Computed values

At the r2SCAN level, a 2D sheet of gallium monotelluride shows a VBM depth below vacuum of 5.6 eV.

At the r2SCAN+D3(BJ) level, a sheet of Cu2SO4 in Fddd (2 layers) shows a me* of 0.79 m0.

At the MACE-MPA-0 (machine-learned potential) level, rhombohedral Ta₃C₂N in R32, rhombohedral shows a bulk elastic modulus of 313 GPa.

According to PBEsol, a (001)-cut slab of Al₃Ru₂ (about 7 Å thick, with Co for the outermost Al) has a density of states N(E) averaged over approximately EF ± 0.2 eV of 1.627 states/eV per atom, a spin polarisation in the vicinity of the Fermi level of -33.72 % and a maximum atom-resolved spin moment of 1.984 μB.

According to r2SCAN, a neutral Al-on-Cu antisite in Ti2CuAl in Pmmm (32-atom cell) has a density of states N(E) averaged over approximately EF ± 0.4 eV of 0.823 states/eV per atom.

According to PBE, a neutral Te antisite on the Sb site in a sheet of BiSbTe₃ (20-atom cell) has a height difference Δz between the highest and lowest atoms of 7.627 Å, an average outward displacement of the defect's nearest neighbors of 0.116 Å and a largest host-atom relaxation distance of 0.402 Å.

According to r2SCAN, a (100)-oriented surface of orthorhombic NiFeB₂ in Pmn2₁, orthorhombic (9.2 Å film) (remark: doubtful: it includes the strain energy of another functional's geometry) has a surface energy per unit area of 3.2 J/m^2.

According to LDA, a (112̄0)-oriented surface of rhombohedral SnBeAs₂ in R3m, rhombohedral (5.9 Å film) has a surface energy per unit area of 0.8 J/m^2.

According to PBEsol, the (100) surface of Rh3Te2 in Cmcm (3.7 Å film) has a ⟨dNN⟩ of 2.514 Å, an extent of the slab's atomic coordinates along the surface normal of 3.360 Å and a closest atom–atom distance of 2.504 Å.

At the SCAN level, a neutral Ta vacancy in cubic NbTaK₂O₆ in Fm3̄m, cubic (40-atom cell) shows a net spin magnetisation per cell of 5 μB and a maximum atom-resolved spin moment of 0.523 μB.

At the WC level, triclinic Si₃GeN₄O₂ in P1, triclinic (remark: doubtful: it includes the strain energy of another functional's geometry) shows a ΔHf of -1.4 eV atom⁻¹.

At the MACE-MPA-0 (machine-learned potential) level, a neutral Br vacancy (site 3 of 3) in a sheet of In₂Bi₂As₃Br₃ (20-atom cell, from the pure elements) (remark: doubtful: it includes the strain energy of another functional's geometry) shows a defect formation enthalpy ΔHf of 1.1 eV.

According to r2SCAN+rVV10, Te-site Br (next to 3 Ge and 3 In) in rhombohedral GeIn₂Te₄ in R3m, rhombohedral (6.25% Br) has a unit cell dimension a of 4.211 Å, a unit-cell edge length c of 41.30 Å, an average distance from the impurity site to the 6 nearest atoms of 3.180 Å and a relative change in volume per atom of 0.923 %.

According to AM05, CoB in Pnma (remark: doubtful) has a density of states N(E) averaged over approximately EF ± 0.2 eV of 0.180 states/eV per atom.

According to PBE, a (112̄0)-oriented surface of rhombohedral In₂Y₃N₅ in R3̄m, rhombohedral (6.9 Å film) has a VBM depth below vacuum of 3.6 eV.

According to PBEsol, C-site B (site 2 of 6) in monoclinic HfSi₅C₆ in Pm, monoclinic (1 in 12) (remark: doubtful: it includes the strain energy of another functional's geometry) has a ΔE_sub of 1.7 eV.

At the PBEsol level, Zn-site Ga in trigonal ordered Mg₀.₅Zn₀.₅O in P3m1, trigonal (1 in 9) shows a ΔE_sub of 0.0 eV.

At the vdW-DF-cx level, In-site Cd in zinc-blende indium mononitride (1 in 16) shows a calculated HOMO-LUMO energy gap ΔEHL of 0.000 eV.

According to PBE, a (100)-oriented surface of tetragonal ZrGeSb in P4/nmm, tetragonal (5.7 Å film) (remark: doubtful: it includes the strain energy of another functional's geometry) has a surface energy per unit area of 1.4 J/m^2.

At the PBE level, a neutral Sb antisite on the Bi site (next to 2 Se and 4 Te) in triclinic BiSbSeTe₂ in P1, triclinic (30-atom cell) shows a calculated HOMO-LUMO energy gap ΔEHL of 0.172 eV.

According to PBE, a (100)-oriented surface of tetragonal digallium pentatelluride in I4/m, tetragonal (3.9 Å film) has an E_vac − EF of 5.4 eV.

At the PW91 level, Zn-site In in rhombohedral Al₃GaZn₂O₈ in R3̄m, rhombohedral (1 in 4) (remark: doubtful) shows a net spin magnetisation per cell of 0.107 μB and a maximum atom-resolved spin moment of 0.020 μB.

According to SevenNet-l3i5+D3(BJ) (machine-learned potential), a neutral O vacancy (next to 6 Li and 1 Ti) in Li8TiO6 in P63cm (30-atom cell, from the pure elements) has a defect formation enthalpy ΔHf of 7.0 eV.

At the LDA level, a (112̄0)-oriented surface of trigonal ordered AlP₀.₅As₀.₅ in P3m1, trigonal (9.8 Å film) shows a surface energy per unit area of 0.9 J/m^2.

At the MACE-MPA-0 (machine-learned potential) level, hexagonal CrZrN₂ in P6̄m2, hexagonal shows an atomic volume of 10 Å³ per atom.

According to PBE, As-site Se in rhombohedral AlInAsSb in R3m, rhombohedral (25% Se) has a unit cell dimension a of 3.931 Å, a unit-cell edge length c of 21.62 Å, an average distance from the impurity site to the 6 nearest atoms of 2.851 Å and a relative change in volume per atom of 0.952 %.

At the PBEsol level, a neutral Ge vacancy (next to 1 Ge and 3 Si) in trigonal Sn₂SiGe₃ in P3m1, trigonal (24-atom cell) shows a density of states N(E) averaged over approximately EF ± 0.4 eV of 0.266 states/eV per atom.

According to PBEsol, rutile TiO2 in P42/mnm has a total (electronic + ionic) dielectric constant of 418. Experiment gives TiO2 (P42/mnm) a static permittivity of 114 (rutile, pigment).

According to HSE06@PBE, a (112̄0)-oriented surface of trigonal Ga₃P₂As in P3m1, trigonal (3.9 Å film) has a calculated Eg of 2.4 eV.

According to PBEsol, Ga substituting for Mg in Mg in Fm-3m (1 in 27) has a ΔE_sub of -0.3 eV.

According to PET-OMat-S+D3(BJ) (machine-learned potential), trigonal Ga₂In₂SSe₃ in P3m1, trigonal has a G_Hill of 15.99 GPa, a modulus of elasticity (Hill average) of 40.66 GPa, an elastic constant C11 of 77.36 GPa, an elastic constant C12 of 23.01 GPa, an elastic constant C13 of 11.10 GPa and an elastic constant C33 of 39.92 GPa.

At the PBE level, the (110) surface of Ti2GaAl in Pmmm (4.6 Å film) shows an E_vac − EF of 4.3 eV.